Simulation summary

[a collision-limit estimate on ωB97M(2)//PBE0-D3(BJ)] gas-phase reaction [Ga(SMe)3]2 → 2 Ga(SMe)3 (remark: not checked against measurements): upper-limit estimate of log10(k∞ / s⁻¹) at T = 200 °C = 6.6, upper-limit estimate of log10(k∞ / s⁻¹) at T = 300 °C = 8.7, upper-limit estimate of log10(k∞ / s⁻¹) at T = 400 °C = 10.2
[a collision-limit estimate on PBE0-D3(BJ)] the gas-phase reaction GaMe2(NH2) → GaMe2 + NH2 (remark: not checked against measurements): upper-limit estimate of log10(k∞ / s⁻¹) at T = 200 °C = -23.5, upper-limit estimate of log10(k∞ / s⁻¹) at T = 300 °C = -16.3, upper-limit estimate of log10(k∞ / s⁻¹) at T = 400 °C = -11.2